Br₂CdCl₂Fr₂ (#139) | r2SCAN+rVV10 | magnitude of C_Q(Br) 131 MHz | highest pure quadrupole resonance frequency of bromine 65.3 MHz | V_zz(Cl) 11.3 ×10²¹ V/m² | chlorine electric field gradient (EFG) asymmetry parameter 0.11 | magnitude of C_Q(Cl) 22.2 MHz | highest pure quadrupole resonance frequency of chlorine 11.1 MHz
sodium calcium scandium bromide (NaCa₂ScBr₈) (#10) | r2SCAN+rVV10 | magnitude of C_Q(Ca) 0.804 MHz | highest pure quadrupole resonance frequency of calcium 0.167 MHz | V_zz(Sc) 1.98 ×10²¹ V/m² | scandium electric field gradient (EFG) asymmetry parameter 0.00 | magnitude of C_Q(Sc) 10.5 MHz | highest pure quadrupole resonance frequency of scandium 2.25 MHz
CsLuCdTe3 (Cmcm) | r2SCAN+rVV10 | magnitude of C_Q(Lu) 823 MHz | highest pure quadrupole resonance frequency of lutetium 176 MHz | V_zz(Cd) -4.92 ×10²¹ V/m² | cadmium electric field gradient (EFG) asymmetry parameter 0.50
rubidium bismuth zinc sulfide (RbBiZnS₃) (#11) | r2SCAN+rVV10 | magnitude of C_Q(Bi) 167 MHz | highest pure quadrupole resonance frequency of bismuth 27.7 MHz | V_zz(Zn) 2.21 ×10²¹ V/m² | zinc electric field gradient (EFG) asymmetry parameter 0.95 | magnitude of C_Q(Zn) 6.51 MHz | highest pure quadrupole resonance frequency of zinc 1.73 MHz
BCsP₂Rb₂ (#15) | r2SCAN+rVV10 | magnitude of C_Q(Rb) 10.4 MHz | highest pure quadrupole resonance frequency of rubidium 5.25 MHz | V_zz(B) -2.90 ×10²¹ V/m² | boron electric field gradient (EFG) asymmetry parameter 0.02 | magnitude of C_Q(B) 2.84 MHz | highest pure quadrupole resonance frequency of boron 1.42 MHz
hafnium nickel silicide (Hf₂NiSi₂) (#127) | DFT (r2SCAN) | magnitude of C_Q(Ni) 10.7 MHz | highest pure quadrupole resonance frequency of nickel 5.33 MHz | V_zz(Si) -1.94 ×10²¹ V/m² | silicon electric field gradient (EFG) asymmetry parameter 0.36
scandium aluminum boride (Sc₃Al₂B₂) (#65) | DFT (r2SCAN) | magnitude of C_Q(B) 0.574 MHz | highest pure quadrupole resonance frequency of boron 0.289 MHz
ordered Zr₀.₅Ti₀.₅Al (#123) | DFT (r2SCAN) | magnitude of C_Q(Ti) 17.0 MHz | highest pure quadrupole resonance frequency of titanium 3.64 MHz | V_zz(Al) -2.42 ×10²¹ V/m² | aluminum electric field gradient (EFG) asymmetry parameter 0.00 | magnitude of C_Q(Al) 8.57 MHz | highest pure quadrupole resonance frequency of aluminum 2.57 MHz
At₃Ba₆Bi₂Sb (#12) | r2SCAN+rVV10 | magnitude of C_Q(Sb) 62.7 MHz | highest pure quadrupole resonance frequency of antimony 18.8 MHz
safflorite (As₂Co) (#58) | DFT (r2SCAN) | magnitude of C_Q(As) 113 MHz | highest pure quadrupole resonance frequency of arsenic 57.1 MHz
NaO₈P₂Ru (#148) | DFT (r2SCAN) | magnitude of C_Q(Ru) 21.9 MHz | highest pure quadrupole resonance frequency of ruthenium 6.41 MHz | V_zz(P) -5.25 ×10²¹ V/m² | phosphorus electric field gradient (EFG) asymmetry parameter 0.01
CsKCl6 (P2/m) | r2SCAN+rVV10 | magnitude of C_Q(K) 1.63 MHz | highest pure quadrupole resonance frequency of potassium 0.823 MHz
intermetallic Mg₂CuAg (#123) | DFT (r2SCAN) | magnitude of C_Q(Cu) 3.17 MHz | highest pure quadrupole resonance frequency of copper 1.58 MHz | V_zz(Ag) -0.33 ×10²¹ V/m² | silver electric field gradient (EFG) asymmetry parameter 0.00
BiMgO₅P (#14) | DFT (r2SCAN) | magnitude of C_Q(Mg) 4.26 MHz | highest pure quadrupole resonance frequency of magnesium 1.14 MHz | V_zz(P) -0.68 ×10²¹ V/m² | phosphorus electric field gradient (EFG) asymmetry parameter 0.47
intermetallic Mg₂Au₃Zn₂ (#65) | DFT (r2SCAN) | magnitude of C_Q(Zn) 8.28 MHz | highest pure quadrupole resonance frequency of zinc 2.43 MHz
CaO₆PV (#14) | DFT (r2SCAN) | magnitude of C_Q(V) 8.90 MHz | highest pure quadrupole resonance frequency of vanadium 1.83 MHz | V_zz(P) 2.38 ×10²¹ V/m² | phosphorus electric field gradient (EFG) asymmetry parameter 0.99
La₂O₂Sb₃Sr₄ (#139) | r2SCAN+rVV10 | magnitude of C_Q(La) 89.6 MHz | highest pure quadrupole resonance frequency of lanthanum 19.2 MHz | V_zz(O) -0.90 ×10²¹ V/m² | oxygen electric field gradient (EFG) asymmetry parameter 0.00 | magnitude of C_Q(O) 0.557 MHz | highest pure quadrupole resonance frequency of oxygen 0.167 MHz
Bi₂Cu₂O₄ScTe₂ (#139) | r2SCAN+rVV10 | magnitude of C_Q(Cu) 2.71 MHz | highest pure quadrupole resonance frequency of copper 1.35 MHz | V_zz(Sc) 0.39 ×10²¹ V/m² | scandium electric field gradient (EFG) asymmetry parameter 0.00 | magnitude of C_Q(Sc) 2.07 MHz | highest pure quadrupole resonance frequency of scandium 0.444 MHz
intermetallic Zr₃TaNi₂ (#42) | DFT (r2SCAN) | magnitude of C_Q(Ni) 6.70 MHz | highest pure quadrupole resonance frequency of nickel 3.62 MHz
Sc2Mg2Pd3 (R-3m) | DFT (r2SCAN) | magnitude of C_Q(Mg) 7.66 MHz | highest pure quadrupole resonance frequency of magnesium 2.30 MHz
ordered Sr₀.₅Ca₀.₅Cu₅ (#47) | DFT (r2SCAN) | magnitude of C_Q(Ca) 2.66 MHz | highest pure quadrupole resonance frequency of calcium 0.570 MHz
CsMg4AsP2 (P4/mmm) | r2SCAN+rVV10 | magnitude of C_Q(Mg) 11.3 MHz | highest pure quadrupole resonance frequency of magnesium 3.37 MHz | V_zz(As) 1.51 ×10²¹ V/m² | arsenic electric field gradient (EFG) asymmetry parameter 0.00 | magnitude of C_Q(As) 11.3 MHz | highest pure quadrupole resonance frequency of arsenic 5.67 MHz
CsBeH3 (C2/m) | DFT (r2SCAN) | magnitude of C_Q(Be) 0.863 MHz | highest pure quadrupole resonance frequency of beryllium 0.440 MHz
intermetallic La₂Pd₆Al (#166) | DFT (r2SCAN) | magnitude of C_Q(Pd) 169 MHz | highest pure quadrupole resonance frequency of palladium 46.4 MHz | V_zz(Al) -2.54 ×10²¹ V/m² | aluminum electric field gradient (EFG) asymmetry parameter 0.00 | magnitude of C_Q(Al) 9.02 MHz | highest pure quadrupole resonance frequency of aluminum 2.71 MHz